Computed values

## Mg(OH)2 on SiH
HSE06 with r²SCAN's spin-orbit shift results
calculated energy gap of the bottom layer: 2.91 eV
calculated energy gap of the top layer: 4.69 eV

## vertical MoxW1−xS2 (x = 0.5)/BiBrTe heterostructure of monolayers
HSE06 with r²SCAN's spin-orbit shift results
calculated energy gap of the bottom layer: 1.41 eV
calculated energy gap of the top layer: 2.05 eV

## MgBr2 on SnSe2
HSE06 with r²SCAN's spin-orbit shift results
calculated energy gap of the bottom layer: 1.45 eV
calculated energy gap of the top layer: 5.90 eV

## vertical arsenene/PtO2 heterostructure of monolayers
HSE06 with r²SCAN's spin-orbit shift results
calculated energy gap of the bottom layer: 3.43 eV
calculated energy gap of the top layer: 2.12 eV

## vertical YOI/ZrSe2 heterostructure of monolayers
HSE06 with r²SCAN's spin-orbit shift results
calculated energy gap of the bottom layer: 1.08 eV
calculated energy gap of the top layer: 4.44 eV

## MoTeS on WSe2
HSE06 with r²SCAN's spin-orbit shift results
calculated energy gap of the bottom layer: 1.72 eV
calculated energy gap of the top layer: 1.49 eV

## vertical MoxW1−xTe2 (x = 0.5)/MoTeSe heterostructure of monolayers
HSE06 with r²SCAN's spin-orbit shift results
calculated energy gap of the bottom layer: 1.59 eV
calculated energy gap of the top layer: 1.29 eV

## vertical PtSTe/MoxW1−xS2 (x = 0.5) heterostructure of monolayers
HSE06 with r²SCAN's spin-orbit shift results
calculated energy gap of the bottom layer: 2.05 eV
calculated energy gap of the top layer: 1.23 eV